Computed values

1. TaVO₅ (space group Pmn2₁, No. 31): PBEsol (remark: doubtful) electron effective mass 2.48 electron masses
2. α-CuAlCl₄, [001]–[110] shear strain: +4.5%: r2SCAN electron effective mass 0.41 electron masses